Formula  Space group  Theory  Result
Al₂Hf₃Zn₇  #166  DFT (r2SCAN)  shear modulus 74.1 GPa; Young's modulus 184 GPa; Poisson ratio 0.24; density 9.17 g/cm³; hydrostatic bulk modulus 118 GPa; universal anisotropy index 0.04
Ba₂Cu₂F₁₂Ni  #2  r²SCAN+U  electron mass (at 14° from a) 1.7 m_e; electron mass (at 10° from [01−1]) 1.9 m_e
ZnMo2O7  P21  DFT (r2SCAN)  elastic constant (C44) 18.7 GPa; elastic constant (C55) 15.1 GPa; elastic constant (C66) 10.4 GPa; elastic constant (C15) 9.1 GPa; elastic constant (C25) -1.2 GPa; elastic constant (C35) 11.5 GPa
GaKO₆Se₂  #62  DFT (r2SCAN)  electron mass (along b) 0.41 m_e; electron mass (along a) 0.47 m_e; electron mass (along c) 0.72 m_e
Lu₂PbS₄  #62  r²SCAN shifted to the HSE06 gap with spin–orbit coupling  calculated onset above band gap 0.42 eV; onset of direct absorption at 10 per μm 3.28 eV; direct absorption at 589 nm 0.00 per μm; efficiency of an ideal solar cell 0.5 μm thick by direct absorption 4.7 %
CuLa₂Pd₃Zn₄  #115  DFT (r2SCAN)  states at the Fermi level per eV per atom of its element (La 5d) 1.08; states at the Fermi level per eV per atom of its element (La 4f) 0.11; states at the Fermi level per eV per atom of its element (Pd 4d) 0.17; states at the Fermi level per eV per atom of its element (Cu 3d) 0.083; states at the Fermi level per eV per atom of its element (Zn 3d) 0.008
S₂Tb₂Te  #71  r²SCAN+rVV10  mean Bader charge (Tb) 1.91 e; mean Bader charge (Te) -1.21 e; mean Bader charge (S) -1.31 e
Ca3Pt8Ga  R3m  DFT (r2SCAN)  volume 18.4 Å³ per atom
Cu₄Ge₃InLa₂  #115  DFT (r2SCAN)  permittivity at 633 nm (ε1) 2.7; permittivity at 633 nm (ε2) 19
Ba₂In₅Mg₃  #115  DFT (r2SCAN)  nearest neighbours (Mg–In) 2.87 Å; nearest neighbours (Mg–Mg) 2.98 Å; nearest neighbours (In–In) 3.00 Å; nearest neighbours (Ba–In) 3.68 Å
Ca6CoN5  P63/mcm  DFT (r2SCAN)  mean electron effective mass 26.00 electron masses
BiC₂La₂  #15  DFT (r2SCAN)  absorption of a small sphere in water (400 to 700 nm) 17 μm²/μm³; absorption of a small sphere in water (700 to 1350 nm) 6.3 μm²/μm³
Mg₄Rh₃Zn  #139  DFT (r2SCAN)  permittivity at 633 nm (ε1) -12; permittivity at 633 nm (ε2) 16
Pd12Pt3Zn  P4/mmm  DFT (r2SCAN)  electrons per atom (filled shells, Pd 4d) 9.3; band centre from the Fermi level (filled shells, Pd 4d) -2.65 eV; electrons per atom (filled shells, Pt 5d) 9.0; band centre from the Fermi level (filled shells, Pt 5d) -2.94 eV; electrons per atom (filled shells, Zn 3d) 10; band centre from the Fermi level (filled shells, Zn 3d) -6.93 eV
FrI₅Na₄  #12  r²SCAN+rVV10  volume 38.4 Å³ per atom
ZnSe2O5  C2/c  DFT (r2SCAN)  nearest neighbours (Se–O) 1.66 Å; nearest neighbours (Zn–O) 2.08 Å
NiCu3  P-6m2  DFT (r2SCAN)  permittivity at 633 nm (ε1) -12; permittivity at 633 nm (ε2) 17
AgPt₄  #166  DFT (r2SCAN)  absorption of a small sphere in water (400 to 700 nm) 14 μm²/μm³; absorption of a small sphere in water (700 to 1350 nm) 2.4 μm²/μm³
Rh₂Sn₃Y₃  #63  DFT (r2SCAN)  absorption of a small sphere in water (400 to 700 nm) 18 μm²/μm³; absorption of a small sphere in water (700 to 1350 nm) 7.1 μm²/μm³
AgCu₂F₇Rb₂  #139  r²SCAN+U  volume 14.9 Å³ per atom
Cs₃HfPu₂Te₆  #12  r²SCAN+rVV10  mean Bader charge (Cs) 0.75 e; mean Bader charge (Pu) 1.52 e; mean Bader charge (Hf) 1.88 e; mean Bader charge (Te) -1.19 e
LiO₃TiTl  #63  DFT (r2SCAN)  field gradient Vzz (Li) 0.052 ×10²¹ V/m²; field gradient's asymmetry (Li) 0.36; quadrupole coupling size (Li) 0.050 MHz; highest NQR line (Li) 0.026 MHz; field gradient Vzz (Tl) 13.4 ×10²¹ V/m²; field gradient's asymmetry (Tl) 0.03
Ca₂Mg₆Sn₃  #189  DFT (r2SCAN)  interband ε2 (0.5 eV) 28; interband ε2 (0.75 eV) 24; interband ε2 (1 eV) 10; interband ε2 (1.25 eV) 14; interband ε2 (1.5 eV) 25; interband ε2 (2 eV) 26
F₇NaNi₂Rb₂  #139  r²SCAN+U  mean electron effective mass 4.50 electron masses
CaMgHgCl6  P-31c  r²SCAN+rVV10  nearest neighbours (Mg–Cl) 2.50 Å; nearest neighbours (Hg–Cl) 2.67 Å; nearest neighbours (Ca–Cl) 2.74 Å
BaSn  #63  DFT (r2SCAN)  states at the Fermi level 0.25 per eV per atom
NbZr  #129  DFT (r2SCAN)  reflectance (450 nm) 53 %; reflectance (550 nm) 55 %; reflectance (633 nm) 63 %; reflectance (650 nm) 64 %
Ba₆BiI₃P₂  #12  r²SCAN+rVV10  mean Bader charge (Ba) 1.35 e; mean Bader charge (Bi) -1.77 e; mean Bader charge (P) -1.91 e; mean Bader charge (I) -0.83 e
Br₆CaCsTi  #5  r²SCAN+U+rVV10 shifted to the HSE06 gap  refractive index at 589 nm (at 30° from c) 1.77; refractive index at 589 nm (at 31° from a) 1.78; refractive index at 589 nm (along b) 1.80
IrSbP  P21/c  DFT (r2SCAN)  elastic constant (C11) 305 GPa; elastic constant (C12) 82.8 GPa; elastic constant (C13) 86.5 GPa; elastic constant (C22) 379 GPa; elastic constant (C23) 74.3 GPa; elastic constant (C33) 321 GPa
CrO₄W  #65  r²SCAN+U  gap slope with pressure -2.2 meV/GPa; calculated gap slope with log volume 0.54 eV; calculated least direct gap slope with log volume 1.83 eV; log moment slope with log volume 0.20; hydrostatic bulk modulus 242 GPa
Au₃BiMg₂  #123  DFT (r2SCAN)  electrons per atom (filled shells, Au 5d) 9.8; band centre from the Fermi level (filled shells, Au 5d) -4.83 eV; electrons per atom (filled shells, Bi 6s) 2.0; band centre from the Fermi level (filled shells, Bi 6s) -11.02 eV; electrons per atom (filled shells, Bi 6p) 3.4; band centre from the Fermi level (filled shells, Bi 6p) -3.37 eV